Computed values

With LC-ωPBE-D3(BJ)/SMD//B3LYP-D4, we obtain for the aqueous cleavage of the Ga-O bond of Ga(OH)2(H2O)-OGa(OH)2(H2O) (a cluster model of Ga2O3) by OH⁻ (3 further explicit waters, etchant at 1 mol/L, hydrolysis) (remark: this method missed its lab check; includes the metal's uptake of water; the metal may hold too few waters; forms with a further bridge, which can be much lower, were left out) a Gibbs energy change ΔG for forming the prereaction complex from the separated reactants at 25 °C of -47.5 kJ/mol, a ΔG(separated reactants → TS) at 25 °C for Ga–O rupture of -17.9 kJ/mol and a product-complex free energy at 25 °C, referenced to the free reactants of -35.7 kJ/mol.

Calculations on the aqueous cleavage of the Si-N bond of Si(CH3)(NH2)2-NHSiH3 (a cluster model of SiCN) by HF (3 further explicit waters, etchant at 1 mol/L, associative path) with LC-ωPBE-D3(BJ)/SMD//B3LYP-D4 (remark: this method missed its lab check) yield a Gibbs energy change ΔG for forming the prereaction complex from the separated reactants at 25 °C of -5.9 kJ/mol, a free energy of the Si–O bond-forming transition state TS1 relative to the isolated reactants at 25 °C of 20.5 kJ/mol, a free energy of intermediate 1 (adduct) at 25 °C with respect to the separated reactants of -6.0 kJ/mol, a ΔG‡ of TS2 (2 H transfers) measured from the separated reactants at 25 °C of 8.6 kJ/mol, a Gibbs energy ΔG of the 2nd intermediate (addition complex) relative to the infinitely separated reactants at 25 °C of -3.5 kJ/mol and a relative free energy of TS3 (2 H transfers, 25 °C, isolated reactants = 0) of -5.7 kJ/mol.

With ωB97M-V/C-PCM//B3LYP-D4, we obtain for the reaction in which HO2⁻ in water oxidizes the silicon–silicon bond of the Si model cluster Si(OH)3-SiH3 (1 M etchant, +6 explicit H2O, multi-step oxidation) (remark: this method missed its lab check) a Gibbs energy change ΔG for forming the prereaction complex from the separated reactants at 25 °C of -15.7 kJ/mol, a free energy of the Si–O bond-forming transition state TS1 relative to the isolated reactants at 25 °C of 13.6 kJ/mol, a G_rel of the intermediate (adduct, 25 °C, separated reactants as reference) of -2.3 kJ/mol, a TS2 free energy relative to the sum of the isolated reactants (Si-O forms as Si-Si and O-O break with H transfer, T = 25 °C) of 26.3 kJ/mol and a product-complex free energy at 25 °C, referenced to the free reactants of -566.5 kJ/mol.

With DLPNO-CCSD(T)/CBS//B3LYP-D4 plus ωB97M-V/SMD solvation, we obtain for the SiH3–OSiH3 + HF reaction in water (Si–O cleavage, cluster model of hydrogen silsesquioxane) (3 additional explicit water molecules, 1 M etchant, associative mechanism) (remark: this method missed its lab check) a Gibbs energy change ΔG for forming the prereaction complex from the separated reactants at 25 °C of 33.2 kJ/mol, a free energy of intermediate 1 (adduct) at 25 °C with respect to the separated reactants of 64.6 kJ/mol, a Gibbs energy ΔG of the 2nd intermediate (addition complex) relative to the infinitely separated reactants at 25 °C of 26.5 kJ/mol and a product-complex free energy at 25 °C, referenced to the free reactants of 21.0 kJ/mol.

With PBE0-D3(BJ)/SMD//B3LYP-D4, we obtain for the aqueous cleavage of the Si-N bond of Si(NH2)3-N(SiH3)2 (a cluster model of silicon nitride) by HF (3 further explicit waters, etchant at 1 mol/L, associative path) (remark: this method missed its lab check) a Gibbs energy change ΔG for forming the prereaction complex from the separated reactants at 25 °C of -0.5 kJ/mol, a free energy of the Si–F bond-forming transition state TS1 relative to the isolated reactants at 25 °C of 17.2 kJ/mol, a free energy of intermediate 1 (adduct) at 25 °C with respect to the separated reactants of -37.3 kJ/mol, a ΔG‡ of TS2 (2 H transfers) measured from the separated reactants at 25 °C of 0.4 kJ/mol, a Gibbs energy ΔG of the 2nd intermediate (addition complex) relative to the infinitely separated reactants at 25 °C of -4.0 kJ/mol and a Gibbs free energy of TS3 (Si-O bond formation) relative to the separated reactants at 25 °C of 22.8 kJ/mol.

With ωB97M-V/C-PCM//B3LYP-D4, we obtain for the hydrolytic cleavage of the Si–N bond in water, aided by H3PO4, at a SiF-NH vertex of the otherwise H-capped Si4(NH)6 cage used to model silicon nitride (3 additional explicit water molecules, 1 M etchant, associative mechanism) (remark: this method missed its lab check) a Gibbs energy change ΔG for forming the prereaction complex from the separated reactants at 25 °C of 21.8 kJ/mol, a free energy of the Si–O bond-forming transition state TS1 relative to the isolated reactants at 25 °C of 33.7 kJ/mol, a free energy of intermediate 1 (adduct) at 25 °C with respect to the separated reactants of 18.5 kJ/mol, a Gibbs energy ΔG of the 2nd intermediate (addition complex) relative to the infinitely separated reactants at 25 °C of 5.0 kJ/mol, a free energy of adduct intermediate IM3 with respect to the isolated reactants at 25 °C of -31.4 kJ/mol and a ΔG(TS4) vs. separated reactants (Si–N cleavage, 25 °C) of -28.5 kJ/mol.

With ωB97M-V/C-PCM//B3LYP-D4, we obtain for the aqueous cleavage of the Si-O bond of SiF3-OSi(OSiH3)3 (a cluster model of SiO2) by acid hydrolysis with H3O⁺ (3 further explicit waters, etchant at 1 mol/L, associative path) (remark: this method missed its lab check; probably too high, as the hydronium must stay beside the bond) a Gibbs energy change ΔG for forming the prereaction complex from the separated reactants at 25 °C of 46.9 kJ/mol, a free energy of the Si–O bond-forming transition state TS1 relative to the isolated reactants at 25 °C of 66.9 kJ/mol, a free energy of intermediate 1 (adduct) at 25 °C with respect to the separated reactants of 64.2 kJ/mol, a Gibbs energy ΔG of the 2nd intermediate (addition complex) relative to the infinitely separated reactants at 25 °C of 88.8 kJ/mol, a Gibbs energy ΔG of transition state 3 (hydrogen transfer step) with respect to infinitely separated reactants at 25 °C of 79.8 kJ/mol and a free energy of adduct intermediate IM3 with respect to the isolated reactants at 25 °C of 74.4 kJ/mol.

With ωB97M-V/SMD//B3LYP-D4, we obtain for F⁻-induced Si–Si bond scission in the silicon model cluster Si(SiH3)2(OH)–SiH3 in water (no further explicit waters, etchant at 1 mol/L, associative path) (remark: this method missed its lab check; with so few waters the separated reactants lie too high, so the etchant seems too reactive) a Gibbs energy change ΔG for forming the prereaction complex from the separated reactants at 25 °C of -36.8 kJ/mol, a free energy of the Si–F bond-forming transition state TS1 relative to the isolated reactants at 25 °C of -16.3 kJ/mol, a free energy of intermediate 1 (adduct) at 25 °C with respect to the separated reactants of -46.5 kJ/mol, a free energy of the Si–Si cleavage transition state TS2 at 25 °C relative to the reactants at infinite separation of -18.7 kJ/mol, a ΔG of the second intermediate vs. separated reactants (bond broken, new group bound to the center, 25 °C) of -29.1 kJ/mol and a Gibbs energy ΔG of transition state 3 (hydrogen transfer step) with respect to infinitely separated reactants at 25 °C of -26.3 kJ/mol.